Calculated properties

Hf(OMe)4 adsorbed on bare TiN(100), non-dissociative adsorption, θ = 0.86 nm⁻² by r2SCAN+rVV10 -> shortest interfacial O-Ti bond, adsorbate O to substrate Ti 2.21 Å, shortest interfacial Hf-N bond, adsorbate Hf to substrate N 1.98 Å, largest adsorption-induced change in Hf-O bond length 0.148 Å, largest adsorption-induced change in C-O bond length 0.019 Å